Relaxed structures from a DFT study of Ti on In's site at the In core of the 30° Shockley partial in InP (F-43m)

They can include metastable forms and reference structures, such as a clean host or a free molecule. Learned potentials proposed many of the starting structures, and made any amorphous part.

The defect in the dipole's cell (In287P288Ti, charge +2, net moment 1 μB), relaxed in r2SCAN:
576
Lattice="22.3452 -20.4671 0.9988 21.172 20.4671 -0.9253 0 0 16.707" pbc="T T T"
P 13.006 9.79 -0.401
P 27.516 9.774 -0.254
In 15.434 10.631 -0.276
In 29.908 10.645 -0.342
P 15.465 13.197 -0.255
In 17.968 3.838 -0.151
P 17.895 6.39 -0.224
P 25.141 6.378 -0.191
In 20.312 7.229 -0.188
In 27.543 7.223 -0.247
P 20.285 9.784 -0.206
In 22.697 10.63 -0.202
P 22.7 13.185 -0.165
In 17.892 14.042 -0.177
In 25.107 14.034 -0.2
P 22.809 2.969 -0.102
In 25.204 3.829 -0.124
P 17.961 16.603 -0.089
P 25.131 16.589 -0.117
In 20.388 17.47 -0.065
In 15.863 0.444 0.038
In 22.945 0.419 0.033
P 13.526 -0.479 0.142
In 20.705 -2.984 0.175
In 13.551 -3.033 0.294
In 28.032 -2.971 0.259
P 30.527 -7.234 0.401
P 32.977 -3.744 0.402
In 11.179 -6.565 0.482
In 32.945 -6.34 0.499
P 11.229 -4.051 0.494
P 8.74 -7.283 0.618
In 6.348 -3.008 0.737
In 35.424 -2.931 0.842
P 6.392 -0.445 0.871
In 4.058 0.467 0.99
P 42.935 -0.437 1.085
In 40.54 0.428 1.143
P 35.569 -0.387 1.233
P 4.407 3.001 1.243
In 6.86 3.83 1.305
P 6.921 6.387 1.422
In 35.926 3.901 1.506
P 9.976 -0.638 1.632
P 35.967 6.444 1.55
In 9.36 7.199 1.621
P 11.893 2.921 1.719
P 33.515 3.129 1.69
In 31.146 7.285 1.699
P 31.133 9.825 1.725
In 11.794 10.664 1.671
In 14.303 3.826 1.847
P 14.244 6.384 1.767
P 28.771 6.359 1.82
P 16.653 9.789 1.823
In 26.312 10.626 1.841
P 31.137 -0.466 1.918
In 28.82 3.803 1.905
P 21.524 6.378 1.908
In 16.668 7.23 1.853
In 23.932 7.227 1.9
P 23.904 9.78 1.884
In 19.073 10.634 1.88
P 19.091 13.193 1.914
P 26.307 13.18 1.875
In 21.507 14.045 1.931
P 19.185 2.976 1.958
P 26.425 2.965 1.961
In 21.594 3.825 1.977
P 21.564 16.603 2.021
In 23.977 17.468 1.996
P 24.193 -0.444 2.111
In 12.246 0.41 2.144
In 19.354 0.428 2.14
In 26.584 0.42 2.093
In 21.936 -16.618 2.241
P 16.954 -0.425 2.188
P 19.523 -17.482 2.284
P 22.004 -14.06 2.33
In 24.422 -13.211 2.339
In 21.998 -6.391 2.342
P 21.936 -3.835 2.267
In 17.105 -2.979 2.301
In 24.346 -2.995 2.281
In 33.441 0.654 2.274
In 17.204 -13.185 2.39
P 24.445 -10.65 2.373
P 17.203 -10.634 2.422
In 19.613 -9.789 2.373
In 26.866 -9.811 2.42
P 19.587 -7.235 2.358
P 26.857 -7.247 2.393
In 14.754 -6.402 2.446
P 14.712 -3.847 2.408
P 29.234 -3.844 2.383
In 31.651 -2.987 2.431
In 29.279 -6.414 2.471
In 9.964 -3.103 2.476
P 31.727 -10.689 2.567
In 12.376 -9.817 2.562
P 12.359 -7.27 2.606
P 34.163 -7.222 2.61
In 7.535 -6.437 2.716
In 36.599 -6.404 2.823
P 7.561 -3.887 2.775
In 7.823 0.428 2.802
P 36.658 -3.84 2.909
In 39.108 -3.009 3.007
P 2.962 -0.439 3.094
In 0.573 0.435 3.147
P 39.341 -0.455 3.215
In 36.958 0.39 3.298
P 8.136 2.928 3.377
P 37.096 2.965 3.55
In 10.594 3.722 3.747
P 10.585 6.308 3.731
In 34.778 7.281 3.657
In 32.375 4.003 3.805
P 32.348 6.521 3.793
In 13 7.211 3.838
P 13.005 9.787 3.778
In 29.928 10.653 3.829
In 27.56 7.223 3.916
P 27.53 9.778 3.914
In 15.431 10.634 3.902
P 15.455 13.201 3.924
P 15.527 2.972 3.973
P 30.04 2.968 3.981
In 17.953 3.819 4.031
P 17.887 6.376 3.954
P 25.156 6.375 3.981
In 20.305 7.225 3.99
P 20.286 9.783 3.969
In 22.699 10.635 3.975
P 22.714 13.194 4.01
In 17.882 14.041 4.005
In 25.125 14.051 3.976
In 30.084 0.404 4.146
P 22.82 2.969 4.07
In 25.216 3.823 4.05
P 17.942 16.6 4.102
P 25.19 16.612 4.056
In 20.366 17.464 4.118
P 27.721 -0.469 4.216
P 20.599 -0.436 4.213
In 15.664 0.427 4.239
In 22.992 0.42 4.2
P 23.126 -17.475 4.327
In 25.55 -16.614 4.336
In 18.322 -16.62 4.381
P 25.626 -14.057 4.432
In 20.799 -13.206 4.424
P 23.206 -7.245 4.439
In 18.382 -6.391 4.449
P 25.56 -3.854 4.39
P 18.324 -3.837 4.382
In 20.725 -2.988 4.351
In 27.973 -3.014 4.443
P 13.226 -0.435 4.369
P 18.388 -14.062 4.464
In 28.052 -13.214 4.502
P 20.812 -10.648 4.46
P 28.089 -10.65 4.52
In 16.006 -9.792 4.522
In 23.227 -9.804 4.458
P 15.979 -7.243 4.517
In 25.623 -6.412 4.471
In 13.478 -2.986 4.475
P 13.605 -10.649 4.617
In 30.517 -9.808 4.635
P 30.531 -7.23 4.578
P 32.989 -3.732 4.565
In 11.116 -6.358 4.668
In 32.949 -6.33 4.667
P 11.06 -3.768 4.686
P 8.736 -7.263 4.793
In 6.434 -2.999 4.904
In 35.46 -2.974 5.005
P 6.731 -0.44 4.995
In 4.285 0.426 5.131
In 33.544 0.639 5.122
P 42.868 -0.443 5.279
In 40.482 0.432 5.347
P 35.801 -0.458 5.427
P 4.443 2.981 5.407
In 6.883 3.813 5.462
P 6.931 6.377 5.585
In 35.956 3.905 5.654
P 35.979 6.447 5.73
P 33.57 3.088 5.844
In 9.363 7.2 5.789
In 11.793 10.669 5.845
P 11.843 2.887 5.927
In 31.144 7.299 5.903
P 31.133 9.838 5.912
In 14.275 3.796 6.037
In 28.809 3.837 6.048
P 14.23 6.362 5.95
P 28.763 6.389 6.006
In 16.657 7.217 6.029
P 16.649 9.779 5.997
In 26.312 10.617 6.01
P 19.193 2.976 6.131
P 26.423 2.967 6.144
In 21.601 3.823 6.149
P 21.529 6.376 6.08
In 23.937 7.223 6.068
P 23.904 9.776 6.057
In 19.071 10.626 6.055
P 19.093 13.186 6.087
P 26.302 13.17 6.053
In 21.509 14.044 6.103
P 31.452 -0.398 6.202
P 21.572 16.603 6.187
In 23.984 17.476 6.154
P 16.976 -0.434 6.284
P 24.162 -0.448 6.32
In 19.37 0.427 6.273
In 26.546 0.417 6.301
In 21.924 -16.615 6.42
P 19.509 -17.48 6.46
P 21.999 -14.058 6.507
In 24.415 -13.203 6.517
P 24.444 -10.645 6.549
P 19.582 -7.235 6.543
In 21.994 -6.396 6.525
P 14.714 -3.854 6.534
P 21.927 -3.84 6.455
P 29.253 -3.83 6.547
In 17.105 -2.986 6.457
In 24.335 -3 6.464
In 17.212 -13.183 6.566
P 17.204 -10.632 6.607
In 19.614 -9.79 6.555
In 26.866 -9.807 6.6
P 26.862 -7.244 6.569
In 14.761 -6.407 6.603
In 29.284 -6.398 6.646
In 31.667 -2.932 6.588
In 12.107 0.403 6.566
P 31.728 -10.689 6.741
In 12.378 -9.817 6.697
P 12.363 -7.272 6.695
P 34.158 -7.217 6.785
In 7.529 -6.452 6.901
In 9.929 -3.101 6.915
In 36.595 -6.408 7.011
P 7.53 -3.906 6.994
P 36.647 -3.843 7.111
In 39.091 -2.996 7.196
P 2.996 -0.428 7.185
In 7.681 0.445 7.228
In 0.601 0.436 7.268
P 39.292 -0.44 7.439
In 36.914 0.473 7.539
P 8.09 2.965 7.579
P 9.934 -0.628 7.74
P 37.1 3.017 7.739
In 34.77 7.295 7.827
In 10.561 3.743 7.943
In 32.368 3.9 7.937
P 10.575 6.323 7.91
P 32.366 6.448 7.961
In 12.995 7.217 8.015
P 13.003 9.794 7.955
In 29.91 10.648 8.009
P 15.559 2.977 8.146
P 30.008 3.001 8.148
P 17.897 6.389 8.129
In 27.544 7.227 8.097
P 20.286 9.783 8.146
P 27.516 9.778 8.095
In 15.434 10.629 8.078
In 22.699 10.629 8.149
P 15.464 13.194 8.1
In 17.971 3.837 8.203
In 25.209 3.824 8.224
P 25.144 6.375 8.161
In 20.314 7.228 8.164
P 22.701 13.184 8.187
In 17.891 14.04 8.178
In 25.108 14.031 8.152
P 25.131 16.587 8.235
In 30.185 0.463 8.255
P 22.812 2.967 8.251
P 17.962 16.601 8.268
In 20.39 17.469 8.291
P 20.541 -0.432 8.401
P 27.807 -0.444 8.376
In 15.867 0.444 8.393
In 22.94 0.416 8.39
P 23.136 -17.476 8.493
In 25.561 -16.617 8.495
In 20.703 -2.984 8.53
P 13.528 -0.478 8.495
In 18.34 -16.61 8.566
P 18.395 -14.054 8.644
P 25.63 -14.059 8.598
In 20.806 -13.202 8.604
P 20.82 -10.645 8.638
In 23.233 -9.799 8.637
P 23.216 -7.241 8.616
In 18.366 -6.386 8.629
In 25.632 -6.402 8.644
P 18.298 -3.83 8.562
P 25.577 -3.843 8.563
In 13.553 -3.032 8.647
In 27.992 -2.996 8.603
In 28.06 -13.228 8.669
P 28.09 -10.66 8.695
In 15.99 -9.787 8.699
P 15.958 -7.234 8.698
P 32.964 -3.744 8.741
P 13.578 -10.622 8.794
In 30.515 -9.814 8.811
P 30.526 -7.235 8.754
In 11.18 -6.563 8.835
In 32.943 -6.336 8.847
P 11.23 -4.049 8.847
P 8.741 -7.281 8.971
In 6.348 -3.008 9.089
In 35.413 -2.968 9.188
P 6.392 -0.445 9.224
In 4.057 0.467 9.343
P 42.947 -0.439 9.445
In 40.556 0.429 9.503
P 35.651 -0.418 9.6
P 4.406 3.002 9.596
In 6.859 3.831 9.659
P 6.921 6.388 9.776
In 35.966 3.919 9.852
P 35.977 6.457 9.901
P 9.977 -0.637 9.984
In 9.359 7.201 9.974
In 31.147 7.296 10.046
In 11.791 10.671 10.026
P 11.894 2.922 10.072
P 33.548 3.156 10.062
P 14.244 6.385 10.12
P 31.135 9.836 10.079
In 14.303 3.827 10.2
In 28.806 3.849 10.239
P 28.764 6.398 10.182
In 16.669 7.229 10.206
In 23.934 7.227 10.249
P 16.653 9.789 10.177
P 23.905 9.781 10.237
In 19.075 10.632 10.233
In 26.313 10.626 10.194
P 26.308 13.18 10.228
P 19.189 2.977 10.313
P 26.425 2.971 10.317
In 21.598 3.824 10.33
P 21.527 6.377 10.261
P 19.092 13.191 10.268
In 21.509 14.043 10.285
In 23.979 17.466 10.349
P 31.301 -0.449 10.432
In 26.57 0.422 10.438
P 21.566 16.602 10.375
P 16.958 -0.424 10.545
P 24.182 -0.444 10.476
In 12.246 0.41 10.497
In 19.359 0.429 10.499
In 33.54 0.677 10.461
P 19.529 -17.481 10.637
In 21.942 -16.617 10.595
P 21.932 -3.836 10.622
In 24.341 -2.996 10.633
P 22.006 -14.06 10.685
In 17.215 -13.179 10.742
In 24.424 -13.211 10.693
P 24.445 -10.651 10.727
In 19.616 -9.788 10.727
P 19.586 -7.233 10.712
P 26.857 -7.249 10.745
In 21.997 -6.392 10.696
P 29.238 -3.84 10.723
In 17.107 -2.977 10.656
P 17.206 -10.63 10.775
In 26.866 -9.812 10.774
In 14.757 -6.399 10.8
In 29.278 -6.406 10.822
P 14.714 -3.844 10.763
In 9.965 -3.102 10.829
In 31.658 -2.984 10.784
P 31.726 -10.687 10.921
In 12.379 -9.81 10.914
P 12.361 -7.264 10.96
P 34.157 -7.212 10.968
In 7.535 -6.435 11.068
P 7.561 -3.885 11.128
In 36.598 -6.412 11.179
In 7.824 0.428 11.155
P 36.654 -3.846 11.263
In 39.106 -3.015 11.362
P 2.967 -0.44 11.45
In 0.58 0.436 11.506
P 39.355 -0.461 11.579
In 36.994 0.417 11.663
P 8.136 2.928 11.73
P 37.113 2.981 11.908
In 34.784 7.286 12.007
In 10.594 3.723 12.1
P 10.585 6.308 12.084
P 32.351 6.531 12.142
P 13.005 9.789 12.131
In 32.35 4.018 12.15
In 13 7.212 12.191
In 29.927 10.66 12.181
P 15.528 2.972 12.326
P 30.02 3.004 12.329
P 17.888 6.377 12.307
P 25.153 6.384 12.337
In 20.306 7.225 12.342
In 27.554 7.237 12.276
P 20.287 9.782 12.323
P 27.529 9.789 12.275
In 15.431 10.634 12.257
In 22.7 10.635 12.328
P 15.455 13.201 12.28
In 25.126 14.05 12.329
P 22.823 2.972 12.428
In 17.953 3.82 12.384
In 25.215 3.833 12.397
P 22.716 13.193 12.363
In 17.884 14.038 12.359
P 25.191 16.612 12.41
In 30.083 0.453 12.503
P 17.943 16.598 12.456
In 20.368 17.462 12.472
P 27.738 -0.458 12.565
P 20.605 -0.433 12.575
In 15.664 0.427 12.593
In 23 0.423 12.565
P 23.129 -17.474 12.683
In 18.344 -16.613 12.738
In 25.552 -16.613 12.691
P 18.326 -3.835 12.738
P 25.568 -3.846 12.741
In 20.727 -2.986 12.708
P 13.225 -0.434 12.723
P 18.393 -14.055 12.82
P 25.627 -14.056 12.787
In 20.805 -13.202 12.779
P 20.815 -10.644 12.815
In 23.23 -9.799 12.811
P 23.21 -7.24 12.793
In 18.384 -6.389 12.804
In 25.628 -6.406 12.821
In 13.479 -2.984 12.829
In 27.983 -3.007 12.784
In 28.053 -13.213 12.856
P 28.089 -10.648 12.875
In 16.008 -9.79 12.876
P 15.981 -7.241 12.871
P 30.528 -7.227 12.931
P 32.97 -3.724 12.94
P 13.606 -10.645 12.97
In 30.516 -9.807 12.99
In 11.116 -6.356 13.022
In 32.943 -6.328 13.033
P 11.06 -3.766 13.041
P 8.736 -7.257 13.147
In 6.435 -2.999 13.258
P 6.734 -0.44 13.349
In 35.444 -2.999 13.355
In 4.289 0.426 13.486
P 42.872 -0.444 13.636
In 33.532 0.676 13.644
In 40.489 0.435 13.711
P 35.77 -0.462 13.753
P 4.444 2.981 13.762
In 6.884 3.814 13.816
P 6.933 6.377 13.939
In 35.975 3.914 14.013
P 35.976 6.452 14.085
In 9.364 7.201 14.143
P 33.559 3.134 14.196
In 11.794 10.668 14.2
P 11.843 2.887 14.28
P 14.23 6.361 14.302
In 31.139 7.309 14.251
P 31.131 9.844 14.264
In 14.274 3.796 14.389
In 28.804 3.844 14.41
P 21.526 6.379 14.435
P 28.763 6.392 14.368
In 16.657 7.217 14.382
In 23.933 7.227 14.424
P 16.649 9.779 14.351
P 23.903 9.779 14.413
In 19.071 10.626 14.408
In 26.31 10.621 14.37
P 19.095 13.186 14.441
P 26.301 13.173 14.41
P 19.192 2.977 14.485
P 26.421 2.982 14.5
In 21.599 3.826 14.503
In 21.511 14.043 14.457
P 21.573 16.602 14.54
In 23.985 17.476 14.507
P 16.974 -0.434 14.639
In 19.367 0.428 14.628
P 24.198 -0.436 14.684
P 31.389 -0.344 14.659
In 26.584 0.439 14.65
P 19.515 -17.477 14.821
In 21.93 -16.612 14.777
P 21.94 -3.831 14.81
In 17.105 -2.986 14.811
In 24.35 -2.99 14.816
P 22.001 -14.055 14.863
In 17.214 -13.179 14.922
In 24.417 -13.199 14.872
P 24.446 -10.64 14.903
In 19.616 -9.786 14.909
P 19.588 -7.231 14.898
P 26.866 -7.235 14.922
In 22 -6.389 14.879
P 14.714 -3.854 14.888
P 29.257 -3.821 14.898
In 12.106 0.403 14.919
P 17.205 -10.63 14.961
In 26.869 -9.801 14.955
P 12.363 -7.273 15.049
In 14.761 -6.408 14.957
In 29.288 -6.394 15.001
In 31.67 -2.935 14.985
P 31.728 -10.688 15.094
In 12.378 -9.818 15.051
P 34.159 -7.217 15.143
In 7.529 -6.451 15.257
P 7.53 -3.905 15.349
In 9.929 -3.101 15.27
In 36.595 -6.402 15.365
P 36.641 -3.835 15.466
In 39.087 -2.997 15.547
P 2.998 -0.429 15.539
In 0.604 0.436 15.623
In 7.681 0.445 15.582
P 39.263 -0.437 15.781
In 36.878 0.471 15.916
P 8.091 2.964 15.933
P 9.933 -0.628 16.095
P 37.091 3.016 16.1
In 34.756 7.277 16.188
In 10.561 3.742 16.297
In 32.339 3.884 16.315
P 10.575 6.322 16.263
P 32.341 6.435 16.305
In 12.996 7.215 16.368
P 29.989 2.852 16.496
P 15.557 2.977 16.499
Ti 30.215 0.442 16.624
P 27.941 -0.37 16.729
P 23.138 -17.476 16.849
In 25.563 -16.616 16.85
P 20.546 -0.431 16.752
In 18.334 -16.609 16.923
P 18.299 -3.831 16.915
P 25.607 -3.81 16.918
P 18.394 -14.052 17
P 25.631 -14.058 16.952
In 20.806 -13.198 16.959
In 28.061 -13.227 17.022
P 28.091 -10.659 17.048
P 20.824 -10.639 16.992
In 23.239 -9.788 16.991
P 23.229 -7.226 16.97
In 18.365 -6.388 16.982
In 25.648 -6.381 16.999
P 13.57 -10.636 17.147
In 15.984 -9.794 17.054
P 15.956 -7.239 17.052
In 30.517 -9.814 17.165
